Calculated properties

Within ωB97X-D3(BJ), gaseous Mo(C2Me2)(CO)5⁺ (doublet, cation of: (2-butyne)pentacarbonylmolybdenum) is found to have a shortest center-to-ligand Mo-C distance of 2.077 Å, a longest center-to-ligand Mo–C distance of 2.179 Å, a smallest C–Mo–C valence angle of 87 degrees, a widest C–Mo–C angle of 180 degrees, a smallest C-Mo-C2Me2 angle of 90 degrees and a largest C-Mo-C2Me2 angle of 180 degrees.